Calculated properties

* a-InGaZnO4 (cooling rate 270 K/ps), O atom (bonded to 2 In, 1 Ga and 1 Zn; 3.20 Å from the defect) at interstitial H (charge -1; as a hydroxyl; nearest metals Zn at 2.6 Å, Zn at 2.7 Å, Zn at 2.8 Å, In at 2.9 Å and In at 3.3 Å): LAK on r2SCAN geometries (remark: such values missed their lab check; a learned potential made the glass; metals trap two of the electrons, and in HSE06 such forms are almost never as stable as charge +1; includes a lasting rearrangement of the glass; the sign means little, as η is near 1) ¹⁷O NMR quadrupolar coupling parameter C_Q -1.25 MHz
* amorphous mixed oxide of indium, gallium and zinc in the atomic proportions 1:1:4, O atom (bonded to 1 In, 1 Ga and 1 Zn at 1.83 to 2.11 Å), defect-free, melt-quenched sample 3: r2SCAN with semicore states (remark: such values missed their lab check; a learned potential made the glass) ¹⁷O NMR quadrupolar coupling parameter C_Q 4.70 MHz
* amorphous In-Ga-Zn oxide (In:Ga:Zn = 4:2:3), O atom (bonded to 2 In and 1 Ga; to 3 In and 1 Ga without the defect; 3.26 Å from the defect) at interstitial H (charge -1; as a hydroxyl; nearest metals In at 2.6 Å, In at 2.7 Å, In at 3.0 Å, Zn at 3.0 Å and In at 3.2 Å): LAK on r2SCAN geometries (remark: such values missed their lab check; a learned potential made the glass; metals trap two of the electrons, and in HSE06 such forms are almost never as stable as charge +1) ¹⁷O NMR quadrupolar coupling parameter C_Q 4.72 MHz
* amorphous Ga-Zn oxide (Ga:Zn = 1:5), O atom (bonded to 1 Ga and 2 Zn; 2.78 Å from the defect) at an O vacancy holding two H (charge 0; as two H on metals; the missing O was bonded to 2 Ga and 1 Zn; nearest metals Ga at 1.7 Å, Zn at 1.9 Å, Ga at 2.9 Å, Zn at 3.4 Å and Zn at 3.6 Å): LAK on r2SCAN geometries (remark: such values missed their lab check; a learned potential made the glass; includes a lasting rearrangement of the glass) ¹⁷O NMR quadrupolar coupling parameter C_Q 3.55 MHz
* amorphous mixed oxide of indium, gallium and zinc in the atomic proportions 1:3:6, O atom (bonded to 2 Ga and 1 Zn; 2.54 Å from the defect) at interstitial H (charge -1; as a hydroxyl; nearest metals Zn at 2.3 Å, Zn at 2.4 Å, Ga at 2.4 Å, Zn at 2.7 Å and Zn at 2.9 Å): HSE06 on r2SCAN geometries (remark: such values missed their lab check; a learned potential made the glass; metals trap two of the electrons, and in HSE06 such forms are almost never as stable as charge +1) ¹⁷O NMR quadrupolar coupling parameter C_Q 4.80 MHz
* In2O3 with an amorphous structure, O atom (bonded to 4 In at 2.10 to 2.61 Å), defect-free, melt-quenched sample 4: r2SCAN with semicore states (remark: such values missed their lab check; a learned potential made the glass) ¹⁷O NMR quadrupolar coupling parameter C_Q -3.50 MHz
* amorphous In-Ga-Zn oxide (In:Ga:Zn = 2:1:3), O atom (bonded to 2 In and 2 Zn; 3.36 Å from the defect) at an O vacancy holding one H (charge -1; as H on metal; the missing O was bonded to 2 In and 2 Zn; nearest metals Zn at 1.9 Å, In at 1.9 Å, Zn at 2.3 Å, In at 2.6 Å and Zn at 3.7 Å): LAK on r2SCAN geometries (remark: such values missed their lab check; a learned potential made the glass; it may ionize in a larger cell; metals trap two of the electrons, and in HSE06 such forms are almost never as stable as charge +1) ¹⁷O NMR quadrupolar coupling parameter C_Q 1.87 MHz
* amorphous In-Zn mixed oxide with a molar In-to-Zn ratio of 1:3, O atom (bonded to 1 In and 3 Zn at 1.89 to 2.22 Å), defect-free, melt-quenched sample 2: LAK on r2SCAN geometries (remark: such values missed their lab check; a learned potential made the glass) ¹⁷O NMR quadrupolar coupling parameter C_Q 1.65 MHz